Calculated properties

According to PBE0-D3(BJ)//ωB97X-D3(BJ), the unimolecular decomposition of CoO2(g) to CoO(g) and O(g) (remark: not checked against measurements; a ground state's spin is unsure) has a dissociation energy at 0 K of 3.50 eV.
According to CCSD(T)//ωB97X-D3(BJ), the unimolecular decomposition of CH2CN(g) to CH2C(g) and N(g) (parent molecule: cyanomethyl radical) (remark: not checked against measurements) has a dissociation energy at 0 K of 6.29 eV.
According to PBE0-D3(BJ)//ωB97X-D3(BJ), the unimolecular decomposition of SnF4(OH2)(g) to SnF3(OH2)(g) and F(g) (remark: not checked against measurements) has a dissociation energy at 0 K of 4.54 eV.
At the PBE0-D3(BJ)//ωB97X-D3(BJ) level, the gas-phase dissociation ZnMe(NC4H8) → Zn(NC4H8) + CH3 (ligand: pyrrolidino) (remark: not checked against measurements) shows a dissociation energy at 0 K of 3.12 eV.
At the r2SCAN-D4//ωB97X-D3(BJ) level, the gas-phase dissociation OsF5 → OsF4 + F (remark: not checked against measurements; a ground state's spin is unsure) shows a dissociation energy at 0 K of 3.50 eV.
At the PBE0-D3(BJ)//ωB97X-D3(BJ) level, the gas-phase dissociation SiH3(hfac) → SiH3 + hfac (hfac: hexafluoroacetylacetonato) (remark: not checked against measurements) shows a dissociation energy at 0 K of 3.94 eV.
At the B2GP-PLYP-D3(BJ)//ωB97X-D3(BJ) level, the unimolecular decomposition of IrOBr4(g) to IrBr4(g) and O(g) (remark: not checked against measurements; a ground state's spin is unsure) shows a dissociation energy at 0 K of 3.26 eV.
According to ωB97M-V//ωB97X-D3(BJ), the gas-phase dissociation ZrCl4(py) → ZrCl3(py) + Cl (py: pyridine) (remark: not checked against measurements) has a dissociation energy at 0 K of 4.64 eV.
At the CCSD(T)//ωB97X-D3(BJ) level, the gas-phase dissociation SiCl(OMe) → SiCl + OCH3 (remark: not checked against measurements) shows a dissociation energy at 0 K of 4.84 eV.
According to PBE0-D3(BJ)//ωB97X-D3(BJ), the gas-phase dissociation SnI3 → SnI2 + I (remark: not checked against measurements) has a dissociation energy at 0 K of 1.15 eV.
At the CCSD(T)//ωB97X-D3(BJ) level, the gas-phase dissociation IrO(OH) → Ir(OH) + O (remark: not checked against measurements; some of this molecule's thresholds have a large triples correction; includes a large, rough spin-orbit shift) shows a dissociation energy at 0 K of 6.06 eV.
According to B2GP-PLYP-D3(BJ)//ωB97X-D3(BJ), the gas-phase dissociation iPrOH → (CH3)2COH + H (parent molecule: isopropanol) (remark: not checked against measurements) has a dissociation energy at 0 K of 3.87 eV.
At the ωB97M-V//ωB97X-D3(BJ) level, the unimolecular decomposition of FeCl2(CO)(g) to FeCl(CO)(g) and Cl(g) (remark: not checked against measurements) shows a dissociation energy at 0 K of 3.74 eV.
According to B2GP-PLYP-D3(BJ)//ωB97X-D3(BJ), the gas-phase dissociation CH2=C=CH2 → CH2C≡CH + H (parent molecule: allene) (remark: not checked against measurements) has a dissociation energy at 0 K of 3.77 eV.
According to PBE0-D3(BJ)//ωB97X-D3(BJ), the gas-phase dissociation La(OH)2 → La(OH) + OH (remark: not checked against measurements) has a dissociation energy at 0 K of 5.12 eV.
According to PBE0-D3(BJ)//ωB97X-D3(BJ), the gas-phase dissociation Si(nPr)(OMe)2 → Si(nPr)(OMe) + OCH3 (remark: not checked against measurements) has a dissociation energy at 0 K of 3.33 eV.